Formula, Symmetry, Functional, Formation energy [eV per atom]
KAlSe2, I4/mcm, PBEsol, -1.10
Ta8Si3Ge, P422, MACE-MPA-0 (machine-learned potential), -0.50